With HSEsol, we obtain for orthorhombic Fe₃Ni₃Ga₂ in Fmmm (remark: doubtful: it relaxed to a cell whose proportions differ from the given one's by over 8%) a DOS within ~0.4 eV of EF of 0.302 states/eV per atom, a spin polarisation of the electronic states near the Fermi level of -20.61 %, a largest single-site spin moment (m_max) of 3.296 Bohr magnetons and an excess enthalpy over a mechanical mixture of Pm3̄m Fe₃Ga and Pm3̄m Ni₃Ga of -43.02 meV atom⁻¹.
With DFT-PBEsol, we obtain for tetragonal WSe₂O in P4/mmm a DOS within ~0.4 eV of EF of 0.347 states/eV per atom and a highest zone-center phonon frequency of the computed cell of 821.5 cm-1.
Calculations on orthorhombic PtPd₂Cd in Cmmm with HSE12s yield a DOS within ~0.4 eV of EF of 0.521 states/eV per atom.
Calculations on tetragonal Nb₂Te in P4/nmm with HSE12s yield a DOS within ~0.4 eV of EF of 0.563 states/eV per atom.
With DFT-r2SCAN, we obtain for tetragonal Zr₈Pt₂AgAu in I4/mmm (-2.4% (100) biaxial strain) a DOS within ~0.4 eV of EF of 0.595 states/eV per atom, a strain energy of 13.01 meV atom⁻¹ and a ⟨σ∥⟩ (tension positive) of -4.309 GPa.
Calculations on tetragonal Y₃Ru₂In in P4/mmm with SOGGA yield a DOS within ~0.4 eV of EF of 0.545 states/eV per atom.
Calculations on trigonal In₂Al₄N₃As₃ in P3m1 with DFT-PBEsol yield a DOS within ~0.4 eV of EF of 0.117 states/eV per atom, a polycrystalline shear modulus in the Voigt-Reuss-Hill approximation of 33.27 GPa, a Young's modulus E in the Hill approximation of 89.15 GPa, a single-crystal elastic constant C11 of 131.7 GPa, a single-crystal elastic constant C12 of 64.88 GPa and a single-crystal elastic constant C13 of 66.47 GPa.
Calculations on trigonal B₃P₂Bi in P3m1 with MVS yield a DOS within ~0.4 eV of EF of 0.073 states/eV per atom.
With optB86b-vdW, we obtain for monoclinic Nb₁₀SnPb in C2/m a DOS within ~0.4 eV of EF of 0.849 states/eV per atom.
With DFT-HSE06, we obtain for orthorhombic ScRh₅ in Cmmm a DOS within ~0.4 eV of EF of 0.798 states/eV per atom.
Calculations on Hf2ZrTi3N6 in C2/m (at 3 GPa) with HSEsol+SOC yield a DOS within ~0.4 eV of EF of 0.302 states/eV per atom.
With optB88-vdW, we obtain for orthorhombic ruthenium monosilicide in Pnma a DOS within ~0.4 eV of EF of 0.657 states/eV per atom.